Relaxed structures from a DFT study of Ce on Al's site in Al7BN8 (Cm)

They can include metastable forms and reference structures, such as a clean host or a free molecule. Learned potentials proposed many of the starting structures, and made any amorphous part.

A periodic cell (Al41B6CeN48, charge +1), relaxed in HSE06 with forces of up to 0.27 eV/Å left:
96
Lattice="9.7657 0 0.0055 4.8829 -9.1373 0.0027 -0.0177 0 -10.5579" pbc="T T T"
Al 4.862 -3.015 -10.553
N 12.817 -6.055 -10.541
N 8.012 -2.974 -10.517
Al 9.894 -2.999 -10.532
Al 7.381 -4.512 -9.745
N 10.441 -4.523 -9.667
N 5.251 -7.599 -9.62
N 10.247 -7.54 -9.612
Al 12.216 -7.537 -9.625
Al 2.513 -4.555 -9.638
N 5.491 -4.523 -9.639
Al 2.47 -1.525 -9.647
N 5.478 -1.536 -9.601
Al 7.337 -1.53 -9.609
N 10.345 -1.442 -9.617
Ce 7.453 -7.487 -9.541
N 8.09 -5.135 -8.194
Al 9.842 -4.65 -7.925
Al 4.856 -7.586 -7.804
Al 9.888 -7.59 -7.752
N 12.737 -7.452 -7.764
N 3.072 -4.68 -7.785
Al 5.002 -4.558 -7.844
Al 4.895 -1.466 -7.849
Al 9.836 -1.524 -7.829
N 2.994 -1.41 -7.778
N 7.877 -1.609 -7.722
N 7.991 -7.88 -7.478
N 5.68 -9.122 -6.988
N 5.545 -6.09 -6.978
N 10.643 -6.066 -6.967
Al 2.451 -3.068 -6.986
N 10.357 -3.088 -7.029
N 5.728 -2.963 -6.973
N 5.539 -0.004 -6.952
Al 12.24 -9.062 -6.921
Al 7.388 -6.173 -6.904
B 12.219 -6.062 -6.948
B 2.463 -0.032 -6.884
B 7.183 -2.598 -6.766
N 12.746 -6.064 -5.376
N 7.815 -2.94 -5.425
Al 4.869 -6.067 -5.258
N 3.095 -3.03 -5.265
Al 9.741 -3.017 -5.3
N 2.945 -0.037 -5.308
Al 5.002 -9.109 -5.228
Al 9.728 -9.12 -5.239
N 12.89 -9.09 -5.217
Al 9.889 -6.051 -5.236
N 8.011 -6.036 -5.209
Al 4.954 -3.008 -5.222
N 10.364 -7.611 -4.356
N 5.469 -4.553 -4.364
Al 2.478 -4.513 -4.361
Al 7.335 -4.534 -4.394
N 10.362 -4.493 -4.366
N 5.491 -7.559 -4.344
Al 7.369 -7.56 -4.346
Al 12.246 -7.603 -4.336
Al 2.45 -1.573 -4.337
N 5.483 -1.475 -4.331
N 10.336 -1.536 -4.348
Al 7.356 -1.406 -4.297
Al 4.955 -7.591 -2.568
Al 9.823 -7.568 -2.581
N 7.903 -4.595 -2.601
Al 4.949 -4.514 -2.579
Al 9.821 -4.527 -2.597
Al 4.931 -1.51 -2.563
Al 9.831 -1.48 -2.562
N 12.8 -7.717 -2.496
N 7.909 -7.46 -2.527
N 3.034 -4.403 -2.523
N 3.016 -1.663 -2.524
N 7.916 -1.336 -2.485
N 10.588 -9.101 -1.751
B 7.356 -6 -1.806
N 10.432 -6.048 -1.765
N 5.535 -9.103 -1.689
B 12.2 -9.1 -1.718
Al 12.257 -6.052 -1.723
N 5.694 -6.046 -1.739
B 2.452 -3.026 -1.727
N 5.544 -3.008 -1.702
Al 7.383 -2.993 -1.697
N 10.586 -3.011 -1.731
Al 2.493 -0.005 -1.747
N 7.941 -5.883 -0.384
N 12.666 -9.109 -0.095
N 2.992 -3.035 -0.132
N 3.211 -0.123 -0.058
Al 14.56 -9.121 0.003
Al 4.92 -6.032 -0.004
Al 9.829 -5.974 -0.045
Al 5.08 -0.007 0.003

A periodic cell (Al41B6CeN48, net moment 1 μB), relaxed in HSE06 with forces of up to 0.21 eV/Å left:
96
Lattice="9.7657 0 0.0055 4.8829 -9.1373 0.0027 -0.0177 0 -10.5579" pbc="T T T"
N 8.054 -3.006 -10.552
Al 2.552 -1.676 -9.774
Al 2.485 -4.617 -9.655
Al 7.38 -4.477 -9.677
N 5.599 -1.597 -9.663
N 10.424 -1.465 -9.668
Ce 7.396 -7.749 -9.574
N 5.106 -7.646 -9.626
N 10.286 -7.605 -9.617
Al 12.274 -7.594 -9.648
N 5.489 -4.56 -9.648
N 10.384 -4.574 -9.629
Al 7.428 -1.556 -9.636
N 3.176 -1.793 -8.077
Al 4.952 -4.575 -7.87
Al 9.853 -4.545 -7.859
Al 4.978 -1.598 -7.923
Al 9.955 -1.496 -7.86
Al 4.812 -7.561 -7.818
Al 9.928 -7.64 -7.758
N 12.698 -7.512 -7.753
N 3.036 -4.809 -7.803
N 7.939 -4.434 -7.805
N 8.006 -1.634 -7.803
N 8.04 -7.699 -7.365
Al 2.534 -3.13 -7.052
N 5.77 -9.026 -6.963
N 5.552 -6.088 -6.999
N 10.591 -6.067 -6.989
B 12.208 -6.1 -6.993
N 5.772 -3.073 -7.024
B 7.371 -3.052 -6.996
N 10.456 -3.036 -7.002
N 5.537 -0.087 -6.993
Al 7.37 -0.055 -6.97
Al 7.39 -5.992 -6.871
B 7.268 -8.728 -6.638
N 12.754 -6.101 -5.404
N 7.881 -3.029 -5.42
N 7.833 -9.113 -5.286
N 12.904 -9.132 -5.252
Al 4.88 -6.076 -5.271
N 3.15 -3.056 -5.316
Al 5.024 -3.037 -5.291
Al 9.774 -3.041 -5.299
Al 4.875 -0.006 -5.281
Al 4.999 -9.117 -5.216
Al 9.89 -6.074 -5.241
N 8.015 -6.029 -5.163
N 10.377 -7.638 -4.377
Al 12.261 -7.641 -4.372
N 5.497 -4.575 -4.369
Al 2.51 -4.539 -4.407
N 10.398 -4.526 -4.371
Al 2.478 -1.603 -4.402
N 5.502 -1.5 -4.374
Al 7.384 -1.486 -4.374
N 10.372 -1.545 -4.372
N 5.505 -7.565 -4.338
Al 7.382 -7.514 -4.271
Al 7.37 -4.535 -4.348
Al 4.972 -7.611 -2.562
Al 9.847 -7.61 -2.589
N 7.924 -4.642 -2.551
Al 9.84 -4.571 -2.601
N 3.049 -4.468 -2.58
Al 4.961 -4.55 -2.593
N 3.039 -1.722 -2.61
Al 4.951 -1.548 -2.602
Al 9.86 -1.519 -2.587
N 12.823 -7.749 -2.535
N 7.937 -7.486 -2.479
N 7.945 -1.384 -2.54
N 10.436 -6.09 -1.759
B 2.482 -3.115 -1.778
N 10.605 -3.057 -1.758
Al 2.536 -0.081 -1.791
N 5.747 -0.005 -1.804
B 7.343 -0.01 -1.771
N 5.711 -6.07 -1.721
Al 12.263 -6.096 -1.75
B 7.373 -5.988 -1.711
N 5.564 -3.042 -1.733
Al 7.402 -3.015 -1.706
N 0.687 0 -1.714
N 7.943 -5.886 -0.26
N 3.002 -3.172 -0.251
N 3.329 -0.311 -0.181
N 7.802 -0.015 -0.17
Al 4.913 -6.067 0.001
N 12.819 -6.09 -0.014
Al 9.813 -6.049 -0.035
Al 4.899 -3.051 -0.019
Al 9.933 -3.04 0.005
Al 5.153 -0.077 -0.03
Al 9.673 -0.03 -0.037

A periodic cell (Al41B6CeN48, charge -1, net moment 2 μB), relaxed in HSE06 with forces of up to 0.11 eV/Å left:
96
Lattice="9.7657 0 0.0055 4.8829 -9.1373 0.0027 -0.0177 0 -10.5579" pbc="T T T"
Al 4.884 -6.089 -10.539
N 8.048 -3.054 -10.546
Al 2.557 -1.675 -9.773
Al 2.475 -4.623 -9.653
N 5.501 -4.585 -9.656
Al 7.411 -4.58 -9.654
N 5.597 -1.603 -9.665
N 10.426 -1.481 -9.672
N 5.094 -7.661 -9.613
N 10.306 -7.631 -9.618
Al 12.274 -7.607 -9.646
N 10.369 -4.592 -9.644
Al 7.431 -1.579 -9.645
Ce 7.385 -7.788 -9.428
N 3.168 -1.773 -8.069
Al 4.976 -4.569 -7.875
Al 9.817 -4.552 -7.873
Al 4.975 -1.579 -7.922
Al 9.947 -1.499 -7.866
Al 4.806 -7.562 -7.803
Al 9.91 -7.612 -7.763
N 3.049 -4.8 -7.808
N 7.924 -4.3 -7.763
N 8.012 -1.569 -7.829
N 12.698 -7.491 -7.747
N 8.063 -7.778 -7.277
Al 2.534 -3.126 -7.052
N 5.766 -9.038 -6.95
N 5.584 -6.093 -7.021
N 10.602 -6.056 -6.985
B 12.216 -6.093 -6.995
Al 7.45 -5.977 -6.967
N 5.756 -3.046 -7.028
B 7.38 -3.002 -7
N 10.457 -3.038 -7.014
N 5.537 -0.069 -6.99
Al 7.365 -0.031 -6.97
B 7.267 -8.771 -6.584
N 7.879 -2.964 -5.479
N 12.782 -6.103 -5.415
Al 4.911 -6.073 -5.292
N 3.158 -3.047 -5.315
Al 5.029 -3.025 -5.294
Al 9.771 -3.05 -5.304
Al 4.864 -0.001 -5.28
Al 4.986 -9.126 -5.214
N 7.82 -9.134 -5.22
N 12.894 -9.116 -5.246
Al 9.887 -6.058 -5.245
N 8.012 -6.006 -5.196
N 10.353 -7.626 -4.366
Al 12.246 -7.624 -4.377
N 5.512 -4.572 -4.383
Al 2.551 -4.545 -4.413
Al 7.397 -4.464 -4.411
N 10.462 -4.527 -4.403
Al 2.466 -1.623 -4.374
N 10.357 -1.554 -4.361
N 5.506 -1.492 -4.368
Al 7.39 -1.479 -4.36
N 5.495 -7.569 -4.344
Al 7.366 -7.488 -4.294
N 8.069 -4.256 -2.768
Al 4.92 -7.657 -2.587
Al 9.837 -7.591 -2.573
Al 5.019 -4.567 -2.597
N 3.09 -4.478 -2.575
Al 9.856 -4.512 -2.641
N 3.054 -1.737 -2.593
Al 4.962 -1.551 -2.596
Al 9.831 -1.544 -2.58
N 12.794 -7.72 -2.538
N 7.888 -7.516 -2.472
N 7.923 -1.294 -2.515
N 10.611 -9.128 -1.797
B 12.219 -9.132 -1.769
N 10.406 -6.06 -1.757
B 2.504 -3.108 -1.762
Al 2.518 -0.127 -1.766
N 5.703 -6.159 -1.721
Al 12.239 -6.075 -1.746
N 5.574 -3.048 -1.728
Al 7.419 -2.96 -1.721
N 10.657 -3.046 -1.746
N 0.673 -0.018 -1.721
B 7.233 -6.398 -1.58
N 7.889 -5.983 -0.353
N 3.025 -3.177 -0.233
N 3.32 -0.289 -0.166
N 7.807 -0.02 -0.171
Al 9.762 -6.087 -0.018
N 12.812 -6.097 -0.014
Al 4.923 -3.07 -0.012
Al 9.928 -3.055 -0.002
Al 5.142 -0.08 -0.026
Al 9.679 -0.041 -0.032

A periodic cell (Al41B6CeN48, charge -2, net moment 1 μB), relaxed in HSE06 with forces of up to 0.14 eV/Å left:
96
Lattice="9.7657 0 0.0055 4.8829 -9.1373 0.0027 -0.0177 0 -10.5579" pbc="T T T"
Al 4.898 -6.091 -10.538
Al 9.715 -6.083 -10.535
N 8.049 -3.084 -10.534
Al 2.56 -1.67 -9.775
N 5.517 -4.592 -9.65
N 5.602 -1.606 -9.661
N 10.425 -1.485 -9.676
N 5.082 -7.668 -9.618
N 10.329 -7.639 -9.622
Al 12.284 -7.61 -9.64
Al 2.49 -4.62 -9.644
Al 7.455 -4.649 -9.586
N 10.396 -4.579 -9.645
Al 7.437 -1.595 -9.636
Ce 7.371 -7.782 -9.416
N 3.168 -1.798 -8.077
Al 4.998 -4.557 -7.868
Al 9.763 -4.588 -7.89
Al 4.964 -1.561 -7.919
Al 9.938 -1.507 -7.866
Al 4.823 -7.56 -7.805
Al 9.865 -7.573 -7.775
N 3.066 -4.799 -7.8
N 8.01 -1.523 -7.825
N 12.718 -7.477 -7.741
N 7.894 -4.18 -7.709
N 8.048 -7.853 -7.269
Al 7.508 -5.964 -7.081
Al 2.524 -3.138 -7.056
N 5.608 -6.09 -7.033
N 10.631 -6.055 -6.975
B 12.23 -6.092 -6.995
N 10.446 -3.055 -7.02
N 5.738 -3.012 -7.011
B 7.373 -2.948 -6.976
N 5.532 -0.044 -6.997
Al 7.358 0 -6.969
N 5.748 -9.057 -6.942
B 7.252 -8.804 -6.579
N 7.872 -2.927 -5.456
N 12.8 -6.101 -5.406
Al 9.736 -9.128 -5.286
Al 4.932 -6.069 -5.307
Al 9.888 -6.054 -5.255
Al 9.764 -3.052 -5.309
N 3.149 -3.048 -5.311
Al 5.019 -3.013 -5.288
Al 4.974 -9.129 -5.214
N 12.883 -9.106 -5.236
N 8.015 -6.001 -5.243
N 2.926 -0.015 -5.21
N 5.496 -7.569 -4.354
N 10.349 -7.619 -4.362
Al 12.242 -7.614 -4.372
Al 2.553 -4.55 -4.412
N 5.517 -4.566 -4.387
Al 7.404 -4.46 -4.439
N 10.465 -4.529 -4.4
Al 2.458 -1.628 -4.364
N 10.35 -1.556 -4.358
N 5.493 -1.48 -4.36
Al 7.371 -7.487 -4.33
Al 7.378 -1.468 -4.344
N 8.081 -4.236 -2.798
Al 4.916 -7.662 -2.597
Al 9.83 -7.587 -2.569
Al 5.02 -4.572 -2.601
N 3.09 -4.483 -2.573
Al 9.856 -4.516 -2.637
N 3.052 -1.746 -2.587
Al 4.959 -1.55 -2.586
Al 9.824 -1.554 -2.579
N 12.79 -7.719 -2.535
N 7.881 -7.531 -2.505
N 7.917 -1.298 -2.503
N 10.612 -9.127 -1.795
B 2.511 -3.111 -1.757
Al 2.516 -0.126 -1.767
B 7.337 0 -1.764
N 5.693 -6.167 -1.737
N 10.396 -6.06 -1.738
Al 12.232 -6.077 -1.733
N 5.577 -3.055 -1.727
Al 7.424 -2.981 -1.711
N 10.66 -3.048 -1.744
N 0.669 -0.023 -1.729
B 7.221 -6.433 -1.602
N 7.873 -5.998 -0.409
N 3.038 -3.176 -0.235
N 3.334 -0.292 -0.174
N 7.811 -0.03 -0.172
N 12.824 -6.095 -0.01
Al 4.939 -3.08 -0.003
Al 9.929 -3.061 0.001
Al 5.149 -0.081 -0.021
Al 9.681 -0.046 -0.034

A periodic cell (Al41B6CeN48, charge -3, net moment 2 μB), relaxed in HSE06:
96
Lattice="9.7657 0 0.0055 4.8829 -9.1373 0.0027 -0.0177 0 -10.5579" pbc="T T T"
Al 4.894 -6.107 -10.539
Al 9.736 -6.059 -10.541
N 8.059 -3.047 -10.542
Al 2.565 -1.67 -9.766
N 5.519 -4.598 -9.656
N 5.609 -1.606 -9.658
N 10.432 -1.477 -9.669
N 5.096 -7.668 -9.597
N 10.345 -7.635 -9.634
Al 12.287 -7.606 -9.63
Al 2.499 -4.612 -9.635
Al 7.461 -4.615 -9.62
N 10.413 -4.562 -9.641
Al 7.442 -1.572 -9.638
Ce 7.426 -7.707 -9.515
N 3.168 -1.829 -8.074
Al 5.004 -4.561 -7.868
Al 9.741 -4.622 -7.899
Al 4.957 -1.557 -7.921
Al 9.93 -1.517 -7.86
Al 4.84 -7.571 -7.794
Al 9.814 -7.544 -7.797
N 3.074 -4.808 -7.791
N 8.003 -1.511 -7.83
N 12.731 -7.478 -7.731
N 7.874 -4.177 -7.733
N 7.995 -7.876 -7.287
Al 7.508 -5.985 -7.102
Al 12.229 -9.128 -6.967
N 5.605 -6.089 -7.02
N 10.65 -6.066 -6.971
B 12.238 -6.102 -6.991
Al 2.514 -3.155 -7.048
N 10.434 -3.074 -7.021
N 5.728 -3.007 -7.012
B 7.359 -2.949 -6.992
N 5.516 -0.028 -7.01
N 5.725 -9.08 -6.921
B 7.226 -8.819 -6.577
N 7.864 -2.925 -5.485
N 12.812 -6.106 -5.393
Al 9.728 -9.128 -5.294
Al 4.939 -6.075 -5.296
Al 9.896 -6.061 -5.257
N 8.021 -6.003 -5.254
N 3.145 -3.051 -5.302
Al 9.756 -3.066 -5.306
Al 5.014 -3.015 -5.286
N 12.871 -9.114 -5.232
Al 0.08 -0.001 -5.203
N 2.921 -0.028 -5.213
Al 7.41 -4.455 -4.455
N 10.355 -7.626 -4.369
Al 12.242 -7.618 -4.369
Al 2.56 -4.556 -4.404
N 5.524 -4.565 -4.385
N 10.477 -4.54 -4.403
N 10.344 -1.57 -4.358
N 5.487 -1.481 -4.362
N 5.499 -7.577 -4.347
Al 7.38 -7.493 -4.326
Al 2.454 -1.629 -4.346
Al 7.374 -1.481 -4.341
N 8.134 -4.104 -2.866
Al 4.909 -7.669 -2.586
Al 9.824 -7.587 -2.575
Al 5.03 -4.582 -2.592
N 3.096 -4.479 -2.569
Al 9.865 -4.51 -2.638
N 3.045 -1.737 -2.569
Al 9.803 -1.578 -2.583
Al 4.947 -1.543 -2.581
N 12.784 -7.716 -2.537
N 7.911 -7.565 -2.533
N 7.902 -1.276 -2.503
N 10.615 -9.123 -1.795
B 12.217 -9.124 -1.765
N 10.41 -6.059 -1.751
B 2.516 -3.1 -1.752
N 5.651 -6.178 -1.728
Al 12.243 -6.074 -1.731
N 5.578 -3.051 -1.727
N 10.671 -3.051 -1.736
Al 7.423 -2.956 -1.716
N 0.641 -0.052 -1.746
Al 2.497 -0.082 -1.737
B 7.167 -6.618 -1.462
N 7.923 -5.928 -0.414
N 3.046 -3.176 -0.23
N 3.353 -0.313 -0.162
N 7.82 -0.016 -0.169
N 12.819 -6.093 0.001
Al 4.941 -3.078 -0.002
Al 9.939 -3.052 0.003
Al 5.16 -0.079 -0.021
Al 9.699 -0.031 -0.034

A periodic cell (Al41B6CeN48, charge -1), relaxed in HSE06 with forces of up to 0.25 eV/Å left:
96
Lattice="9.7657 0 0.0055 4.8829 -9.1373 0.0027 -0.0177 0 -10.5579" pbc="T T T"
N 8.041 -3.069 -10.526
Al 9.902 -3.049 -10.545
Al 2.549 -1.648 -9.763
N 5.596 -1.592 -9.665
N 10.417 -1.476 -9.666
N 5.15 -7.643 -9.625
N 10.306 -7.617 -9.624
Al 12.271 -7.599 -9.644
Al 2.493 -4.607 -9.643
N 5.504 -4.569 -9.641
Al 7.435 -4.604 -9.583
N 10.393 -4.569 -9.625
Al 7.433 -1.586 -9.628
Ce 7.42 -7.666 -9.536
N 3.183 -1.824 -8.08
Al 4.973 -4.564 -7.863
Al 9.811 -4.546 -7.858
Al 4.976 -1.583 -7.917
Al 9.937 -1.499 -7.857
Al 4.827 -7.56 -7.814
Al 9.89 -7.616 -7.775
N 12.713 -7.492 -7.754
N 3.045 -4.806 -7.794
N 8.005 -1.567 -7.801
N 7.926 -4.243 -7.708
N 8.024 -7.837 -7.393
Al 7.451 -5.99 -7.068
N 5.741 -9.051 -6.952
N 5.573 -6.089 -7.017
N 10.6 -6.064 -6.989
B 12.216 -6.097 -6.999
Al 2.53 -3.138 -7.044
N 5.757 -3.038 -7.004
B 7.375 -3.003 -6.963
N 10.455 -3.035 -6.996
N 5.537 -0.063 -6.997
Al 7.367 -0.02 -6.966
B 7.251 -8.8 -6.649
N 12.766 -6.099 -5.403
N 7.878 -2.986 -5.378
Al 4.903 -6.075 -5.294
Al 9.877 -6.072 -5.257
N 8.007 -6.038 -5.267
N 3.141 -3.056 -5.299
Al 5.015 -3.027 -5.284
Al 9.768 -3.036 -5.294
N 2.943 -0.005 -5.282
Al 4.867 -0.001 -5.288
Al 4.985 -9.123 -5.212
N 12.891 -9.124 -5.237
N 5.501 -7.568 -4.351
N 10.373 -7.629 -4.378
Al 12.258 -7.629 -4.369
N 5.498 -4.573 -4.38
Al 2.509 -4.546 -4.404
Al 7.375 -4.548 -4.405
N 10.395 -4.531 -4.371
Al 2.473 -1.606 -4.38
N 5.491 -1.489 -4.362
N 10.368 -1.545 -4.355
Al 7.381 -7.513 -4.338
Al 7.374 -1.474 -4.346
Al 4.968 -7.615 -2.576
Al 9.844 -7.606 -2.591
N 7.922 -4.656 -2.598
Al 4.965 -4.554 -2.604
Al 9.835 -4.581 -2.601
N 3.049 -4.467 -2.574
N 3.038 -1.715 -2.583
Al 4.952 -1.551 -2.591
Al 9.853 -1.524 -2.575
N 12.819 -7.75 -2.53
N 7.932 -7.495 -2.543
N 7.938 -1.392 -2.513
B 7.372 -6.026 -1.768
B 2.485 -3.11 -1.765
N 10.601 -3.063 -1.751
Al 2.534 -0.057 -1.787
N 5.743 -0.006 -1.796
B 7.345 -0.022 -1.752
N 5.568 -9.135 -1.715
N 5.698 -6.08 -1.743
N 10.436 -6.093 -1.743
Al 12.263 -6.097 -1.737
N 5.564 -3.052 -1.732
Al 7.405 -3.056 -1.69
N 7.931 -5.942 -0.352
N 3.011 -3.152 -0.244
N 7.82 -0.025 -0.164
N 3.307 -0.235 -0.147
Al 4.929 -6.062 -0.002
Al 9.79 -6.052 -0.006
N 12.832 -6.09 -0.003
Al 4.921 -3.065 -0.006
Al 5.15 -0.072 -0.023
Al 9.696 -0.028 -0.028

A periodic cell (Al41B6CeN48, charge -1), relaxed in HSE06 with forces of up to 0.13 eV/Å left:
96
Lattice="9.7657 0 0.0055 4.8829 -9.1373 0.0027 -0.0177 0 -10.5579" pbc="T T T"
N 8.052 -3.039 -10.539
Al 9.912 -3.042 -10.547
Al 2.556 -1.662 -9.775
N 5.602 -1.595 -9.664
N 10.425 -1.468 -9.667
N 5.1 -7.644 -9.624
N 10.317 -7.621 -9.626
Al 12.284 -7.597 -9.645
Al 2.489 -4.609 -9.647
N 5.504 -4.568 -9.644
Al 7.422 -4.553 -9.628
N 10.392 -4.566 -9.628
Al 7.433 -1.572 -9.633
Ce 7.395 -7.709 -9.541
N 3.182 -1.825 -8.087
Al 4.97 -4.568 -7.866
Al 9.813 -4.561 -7.865
Al 4.976 -1.584 -7.922
Al 9.944 -1.498 -7.857
Al 4.823 -7.564 -7.814
Al 9.888 -7.615 -7.779
N 3.046 -4.812 -7.797
N 8.008 -1.581 -7.805
N 12.712 -7.496 -7.746
N 7.919 -4.289 -7.735
N 8.027 -7.8 -7.348
Al 2.528 -3.141 -7.051
N 5.574 -6.091 -7.014
N 10.601 -6.065 -6.984
B 12.216 -6.102 -6.997
Al 7.441 -5.998 -6.995
N 5.756 -3.046 -7.011
B 7.368 -3.025 -6.978
N 10.45 -3.043 -7.003
N 5.534 -0.066 -6.998
Al 7.365 -0.027 -6.969
N 5.752 -9.048 -6.947
B 7.253 -8.776 -6.62
N 12.768 -6.1 -5.401
N 7.876 -2.997 -5.395
Al 4.901 -6.075 -5.288
N 3.14 -3.057 -5.308
Al 5.014 -3.027 -5.288
Al 9.768 -3.041 -5.299
N 2.942 -0.001 -5.263
Al 4.867 0 -5.288
Al 4.986 -9.123 -5.211
N 12.893 -9.126 -5.24
Al 9.884 -6.072 -5.249
N 8.012 -6.032 -5.225
N 10.374 -7.632 -4.374
Al 12.259 -7.632 -4.369
N 5.496 -4.57 -4.378
Al 2.51 -4.546 -4.407
Al 7.371 -4.538 -4.39
N 10.398 -4.528 -4.37
Al 2.47 -1.61 -4.383
N 5.493 -1.492 -4.367
Al 7.375 -1.478 -4.356
N 10.365 -1.549 -4.361
N 5.502 -7.567 -4.346
Al 7.381 -7.512 -4.307
Al 4.97 -7.611 -2.571
Al 9.845 -7.606 -2.584
Al 4.963 -4.551 -2.601
N 7.922 -4.641 -2.592
Al 9.836 -4.578 -2.599
N 3.049 -4.47 -2.579
N 3.037 -1.726 -2.594
Al 4.95 -1.547 -2.594
Al 9.856 -1.522 -2.578
N 12.822 -7.748 -2.533
N 7.935 -7.488 -2.517
N 7.942 -1.387 -2.524
B 7.374 -5.998 -1.75
B 2.487 -3.116 -1.772
N 10.603 -3.061 -1.754
Al 2.539 -0.068 -1.79
N 5.749 -0.005 -1.802
B 7.347 -0.019 -1.758
N 5.572 -9.134 -1.716
N 5.701 -6.072 -1.739
N 10.434 -6.091 -1.742
Al 12.26 -6.096 -1.739
N 5.564 -3.046 -1.733
Al 7.404 -3.038 -1.698
N 7.931 -5.902 -0.336
N 3.012 -3.166 -0.252
N 3.33 -0.287 -0.178
N 7.818 -0.025 -0.173
Al 4.924 -6.065 -0.002
Al 9.785 -6.056 -0.002
N 12.828 -6.085 -0.009
Al 4.917 -3.059 -0.009
Al 5.152 -0.074 -0.027
Al 9.69 -0.029 -0.033

A periodic cell (Al41B6CeN48, charge -3), relaxed in HSE06 with forces of up to 0.15 eV/Å left:
96
Lattice="9.7657 0 0.0055 4.8829 -9.1373 0.0027 -0.0177 0 -10.5579" pbc="T T T"
Al 4.897 -6.116 -10.55
N 8.057 -3.04 -10.544
Al 2.564 -1.67 -9.752
N 5.52 -4.603 -9.656
N 5.607 -1.607 -9.657
N 10.431 -1.476 -9.666
N 5.115 -7.672 -9.592
Ce 7.412 -7.693 -9.551
N 10.328 -7.622 -9.631
Al 12.273 -7.602 -9.63
Al 2.495 -4.612 -9.634
Al 7.464 -4.613 -9.63
N 10.401 -4.565 -9.637
Al 7.441 -1.568 -9.639
N 3.17 -1.831 -8.063
Al 4.999 -4.565 -7.871
Al 9.76 -4.597 -7.887
Al 4.959 -1.566 -7.919
Al 9.929 -1.511 -7.859
Al 4.836 -7.573 -7.792
Al 9.825 -7.569 -7.793
N 3.066 -4.805 -7.789
N 8.003 -1.518 -7.832
N 12.725 -7.481 -7.735
N 7.888 -4.186 -7.741
N 7.99 -7.884 -7.34
Al 7.504 -5.983 -7.106
Al 12.234 -9.136 -6.966
N 5.605 -6.091 -7.024
N 10.633 -6.068 -6.98
B 12.236 -6.103 -6.992
Al 2.518 -3.151 -7.035
N 10.439 -3.064 -7.015
N 5.733 -3.016 -7.015
B 7.367 -2.955 -6.995
N 5.519 -0.037 -7.008
N 5.722 -9.076 -6.925
B 7.228 -8.823 -6.601
N 7.865 -2.929 -5.49
N 12.808 -6.105 -5.401
Al 9.732 -9.133 -5.289
Al 4.94 -6.076 -5.296
Al 9.896 -6.063 -5.258
N 8.021 -6.009 -5.267
Al 9.757 -3.063 -5.298
N 3.147 -3.044 -5.292
Al 5.017 -3.018 -5.284
N 12.875 -9.119 -5.234
Al 0.085 -0.001 -5.202
N 2.925 -0.02 -5.238
Al 7.413 -4.46 -4.457
N 10.365 -7.629 -4.381
Al 12.247 -7.62 -4.372
Al 2.562 -4.553 -4.4
N 5.528 -4.567 -4.387
N 10.48 -4.543 -4.41
N 10.348 -1.569 -4.358
N 5.484 -1.484 -4.357
N 5.499 -7.578 -4.348
Al 7.382 -7.494 -4.324
Al 2.46 -1.613 -4.332
Al 7.373 -1.486 -4.34
N 8.146 -4.082 -2.879
Al 4.908 -7.666 -2.581
N 7.935 -7.573 -2.557
Al 9.826 -7.589 -2.587
Al 5.036 -4.59 -2.589
N 3.099 -4.472 -2.57
Al 9.868 -4.511 -2.642
Al 9.797 -1.585 -2.585
Al 4.936 -1.538 -2.574
N 12.779 -7.719 -2.541
N 3.035 -1.714 -2.545
N 7.894 -1.275 -2.504
N 10.613 -9.12 -1.791
B 12.213 -9.121 -1.772
N 10.422 -6.06 -1.764
B 2.514 -3.08 -1.751
N 0.618 -0.063 -1.753
N 5.633 -6.178 -1.725
Al 12.256 -6.071 -1.736
N 5.576 -3.05 -1.728
N 10.671 -3.053 -1.735
Al 7.42 -2.955 -1.72
Al 2.476 -0.012 -1.697
B 7.152 -6.737 -1.359
N 7.945 -5.918 -0.405
N 3.043 -3.171 -0.221
N 7.813 -0.007 -0.161
N 3.35 -0.297 -0.124
Al 9.763 -6.052 -0.011
N 12.816 -6.093 0.006
Al 4.941 -3.083 -0.004
Al 9.936 -3.048 0
Al 5.161 -0.077 -0.019
Al 9.695 -0.029 -0.039
